First-principles data

[DFT (r2SCAN)] Sr3NiAg [P-1], neutral interstitial silver (Ag(i)), 30-atom supercell, elemental reference states: ΔE_f = 0.1 eV
[hybrid DFT (HSE06)] ZnTa2N4 [Fd-3m], neutral zinc vacancy (V(Zn)), 28-atom supercell: computed widest DOS gap near the Fermi level E_F = 1.007 eV, computed ε(lowest unoccupied) − ε(highest occupied) = 0.000 eV
[rev-vdW-DF2] β-NbPt3: electronic DOS in a window of about ±0.4 eV centered on the Fermi energy = 0.534 states/eV per atom
[hybrid DFT (HSE06)] WMo2CrN4 [P-6m2], (11-20) surface, 7.0 Å film: computed energy gap = 0.0 eV
[r2SCAN+rVV10] TiCo2Se3 [P2_1/m]: unit-cell edge length a = 7.078 Å, length of lattice vector b = 3.521 Å, unit-cell edge length c = 9.681 Å
[DFT-PBEsol] V2FeNiSn2 [I-42d], neutral tin vacancy (Vac(Sn)), 24-atom supercell: net spin magnetic moment per cell = 2 Bohr magnetons, max. atomic spin moment m_s = 1.869 Bohr magnetons
[r2SCAN+SOC] Au2Ag3 [R-3m], (0001) slab, thickness t = 11.8 Å: specific surface energy = 1.1 J m-2
[PET-OMat-S (machine-learned potential)] Mn5Si3 [P63/mcm], Cu substituting for Mn (15-fold site), 1 in 20: substitution energy = 0.7 eV
[LDA (VWN)] α-SnO [P4/nmm], Sb substituting for Sn, 25% Sb: electronic DOS in a window of about ±0.4 eV centered on the Fermi energy = 0.226 states/eV per atom
[MACE-MPA-0 (machine-learned potential)] Ca2Pt3AlGe4 [P-4m2], neutral platinum vacancy (V(Pt)) (8-fold site), 30-atom supercell, elemental reference states: ΔE_f = 1.9 eV
[SOGGA11] Y4Ni2InSn4 [P-1], neutral Y vacancy (16-fold site), 33-atom cell, from the pure elements (remark: doubtful: it includes the strain energy of another functional's geometry): ΔE_f = 3.1 eV
[DFT (r2SCAN)] FeCoNi2 [P-3m1], (11-20) slab, thickness t = 6.2 Å: specific surface energy = 2.4 J m-2
[DFT-PBEsol] Ru2Pt3 [R-3m], (10-11) slab, thickness t = 4.7 Å: specific surface energy = 2.6 J m-2
[DFT (r2SCAN)] YScAs [P4/nmm]: electronic DOS in a window of about ±0.2 eV centered on the Fermi energy = 0.733 states/eV per atom
[N12] SrCaTe4 [P4/nbm], (100) slab, thickness t = 13.7 Å: valence band maximum below the vacuum level = 4.3 eV
[DFT (r2SCAN)] SrPt2As2 [P2_1/c], (001) slab, thickness t = 13.3 Å: mean distance to the closest neighbouring atom = 2.612 Å, distance between the top and bottom atomic planes of the slab = 11.61 Å, minimum interatomic distance = 2.434 Å